{"formula": "Cd4ZnSTe4", "sg": "R3m", "case": "(11-20) surface, 4.4 Å film", "xc": "LDA", "electron affinity [eV]": 3.44}
{"formula": "gallium(III) selenide", "sg": "I41md", "case": "Sb(Se) center (3-fold site), 1 in 24", "xc": "r²SCAN+rVV10", "substitution energy [eV]": 2.12}
{"formula": "Mg2Pt3Si", "sg": "R-3m", "case": "Pb(Mg) center, 1 in 8", "xc": "LAK", "density of states within about 0.4 eV of the Fermi level [states/eV per atom]": 0.306}
{"formula": "MgCd2HgTe4", "sg": "P3m1", "case": "(11-20) surface, 9.2 Å film", "xc": "MACE-MPA-0+D3(BJ) (machine-learned potential)", "surface energy [J/m²]": 0.31}
{"formula": "Sc5SbTe5", "sg": "P-1", "case": "neutral Sb-on-Te antisite (site 2 of 3), 33-atom cell", "xc": "r²SCAN", "density of states within about 0.4 eV of the Fermi level [states/eV per atom]": 0.401}
{"formula": "Zr5Ti3Se8", "sg": "Cm", "xc": "LDA", "remark": "doubtful: it includes the strain energy of another functional's geometry", "energy of mixing from TiSe and ZrSe in the Pnma structure [meV/atom]": 35.41}
{"formula": "Ta3W5", "sg": "Im-3m", "case": "neutral N interstitial, 32-atom cell", "xc": "r²SCAN+SOC", "density of states within about 0.4 eV of the Fermi level [states/eV per atom]": 0.428}
{"formula": "In4GaAs5", "sg": "I-4", "case": "(100) surface, 14.2 Å film", "xc": "r²SCAN", "mean distance to the nearest neighbour [Å]": 2.591, "distance between the film's outermost nuclei [Å]": 12.95, "shortest distance between two atoms [Å]": 2.474}
{"formula": "Sr3Bi2", "sg": "R-3", "case": "Sb substituting for Bi, 1 in 12", "xc": "HSE", "computed gap between filled and empty levels [eV]": 0.058}
{"formula": "MnRuFeAl", "sg": "R3m", "case": "neutral V(Mn) center, 32-atom cell", "xc": "PBEsol+DMFT", "largest lasting moment of a d shell in the paramagnet [μB]": 2.650, "largest instantaneous moment of a d shell [μB]": 3.025}
{"formula": "NaRuBi2O6", "sg": "P21/c", "case": "(001) face, 16.0 Å film", "xc": "GGA-PBEsol", "remark": "not the ground state; doubtful: two programs disagree under PBEsol", "density of states within about 0.2 eV of the Fermi level [states/eV per atom]": 0.368, "spin polarisation near the Fermi level [%]": -5.68}
{"formula": "Y2CuAl3", "sg": "Cm", "case": "(010) face, 11.1 Å film", "xc": "vdW-DF3-opt1", "remark": "doubtful: it includes the strain energy of another functional's geometry", "surface energy [J/m²]": 1.50}